Computed values

We ran r2SCAN+rVV10 on cubic TiC(100) grown on fcc Ni(100) and found that its ideal work of separation is 3.57 J m⁻², its shortest interatomic distance across the interface is 1.97 Å and its contact potential V_c is -0.426 eV.

When the antifluorite Na2Te(110)/low-pressure Mg3BN3(10-10) interface is calculated with r2SCAN+rVV10 with HSE06 band edges, the VBO (Na2Te relative to Mg3BN3) is 0.0645 eV and the CBO (Na2Te relative to Mg3BN3) is 0.206 eV.

When Fm-3m NaF(100) on I4/mmm K2MgH4(001) is calculated with r2SCAN+rVV10 with HSE06 band edges, the VBO (NaF relative to K2MgH4) is -4.19 eV and the CBO (NaF relative to K2MgH4) is 0.0465 eV.

We ran r2SCAN+rVV10 on hexagonal CdSe(0001)B grown on rhombohedral Bi2Te2Se(0001), coincidence cell 2 and found that its ideal work of separation is 0.412 J m⁻², its shortest interatomic distance across the interface is 3.20 Å and its interface dipole Δ is 0.495 eV.

When the (221) surface of MgZr3O (Pm-3m) is calculated with DFT (r2SCAN), the surface energy γ is 1.64 J m⁻².

When Sc2InO (P63/mmc) is calculated with DFT (r2SCAN), the ΔE_f is -1.82 eV atom⁻¹.

We ran DFT (r2SCAN) on Zr3SiB5 (P-62m) and found that its ΔE_f is -0.86 eV atom⁻¹.

We ran r2SCAN+rVV10 with HSE06 band edges on the cubic CsF(100)/tetragonal Pb2ZrTiO6(110) [perovskite (100)] interface and found that its VBO (CsF relative to Pb2ZrTiO6) is -2.97 eV.

We ran DFT (r2SCAN) on a PtTl electrode on a-HfO2 (remark: a learned potential made the glass; this method failed a lab check: effective work function on HfO₂) and found that its effective work function (EWF) is 4.24 eV.

When P63/mmc C(0001) on P63mc GaN(0001)A is calculated with r2SCAN+rVV10, the shortest interatomic distance across the interface is 1.51 Å.

When an AuSr electrode on a-Al2O3 is calculated with r2SCAN with HSE06 band edges (remark: a learned potential made the glass; doubtful), the Schottky barrier height for holes is 5.14 eV.

When Fd-3m NdMg2(111) on P63mc AlN(0001)A is calculated with r2SCAN+rVV10 (remark: this method failed a lab check: work of separation), the ideal work of separation is 3.18 J m⁻².